Computed values

Calculations on Sc3AgIr2 (P-3m1) with PBEsol yield a mass per unit volume of 10.15 g/cm3, a mean nearest-neighbor separation of 2.791 Å, a lattice parameter a of 4.580 Å, a c-axis length of 5.648 Å, an average distance d_avg from Ir to the 8 nearest atoms of 2.804 Å and an average distance d_avg from Ag to the 8 nearest atoms of 2.828 Å.

With r2SCAN, we obtain for TiNb2 (Cmmm) a mass per unit volume of 7.320 g/cm3, a mean nearest-neighbor separation of 2.808 Å, a lattice parameter a of 4.628 Å, a lattice parameter b of 14.01 Å, a c-axis length of 3.269 Å and an average distance from the Ti site to its 8 nearest neighbors of 2.863 Å.

With r2SCAN, we obtain for Pb4Hg2Se5Te (P-3m1) a mass per unit volume of 8.600 g/cm3, a mean nearest-neighbor separation of 3.026 Å, a lattice parameter a of 4.318 Å, a c-axis length of 20.96 Å and an average distance from the Hg site to its 6 nearest neighbors of 2.992 Å.

With HSE06, we obtain for Ca2SnPb3Te6 (C2) a mass per unit volume of 6.514 g/cm3, a mean nearest-neighbor separation of 3.200 Å, a lattice parameter a of 7.902 Å, a lattice parameter b of 13.73 Å, a c-axis length of 7.902 Å and a conventional unit-cell parameter β of 109.4 degrees.

Calculations on Ba3La4O9 (R3) with r2SCAN yield a mass per unit volume of 5.830 g/cm3, a mean nearest-neighbor separation of 2.406 Å, a lattice parameter a of 6.365 Å, a c-axis length of 27.07 Å and an average distance d_avg from La to the 6 nearest atoms of 2.458 Å.

Calculations on Pb2HfZrO6 (Imm2) with r2SCAN yield a mass per unit volume of 8.462 g/cm3, a mean nearest-neighbor separation of 2.130 Å, a lattice parameter a of 5.508 Å, a lattice parameter b of 5.542 Å, a c-axis length of 10.03 Å and an average distance from the Zr site to its 6 nearest neighbors of 2.113 Å.

With r2SCAN, we obtain for Pb3Si5 (Cm) a mass per unit volume of 5.883 g/cm3, a mean nearest-neighbor separation of 2.475 Å, a lattice parameter a of 14.06 Å, a lattice parameter b of 4.217 Å, a c-axis length of 7.352 Å and a conventional unit-cell parameter β of 99.22 degrees.

With r2SCAN, we obtain for InAl5As4Bi2 (P3m1) a mass per unit volume of 5.037 g/cm3, a mean nearest-neighbor separation of 2.548 Å, a lattice parameter a of 4.188 Å, a c-axis length of 21.00 Å and an average distance from the Bi site to its 4 nearest neighbors of 2.724 Å.

Calculations on YCu2Al (R-3m) with r2SCAN yield a mass per unit volume of 5.777 g/cm3, a mean nearest-neighbor separation of 2.584 Å, a lattice parameter a of 4.261 Å and an average distance from the Cu site to its 10 nearest neighbors of 2.735 Å.

Calculations on WRu3Co2 (P-6m2) with r2SCAN yield a mass per unit volume of 12.68 g/cm3, a mean nearest-neighbor separation of 2.581 Å, a lattice parameter a of 2.699 Å, a c-axis length of 12.55 Å and an average distance from the W site to its 12 nearest neighbors of 2.702 Å.

Calculations on InAlBSb3 (Pmn21) with r2SCAN yield a mass per unit volume of 5.327 g/cm3, a mean nearest-neighbor separation of 2.487 Å, a lattice parameter a of 4.206 Å, a lattice parameter b of 12.89 Å, a c-axis length of 5.954 Å and an avg. 1NN shell distance (Sb site) of 2.531 Å.

With r²SCAN+D3(BJ), we obtain for As4Te4SeS (P2/m) a mass per unit volume of 5.880 g/cm3, a mean nearest-neighbor separation of 2.769 Å, a lattice parameter a of 6.792 Å, a lattice parameter b of 3.920 Å, a c-axis length of 10.03 Å and a conventional unit-cell parameter β of 103.0 degrees.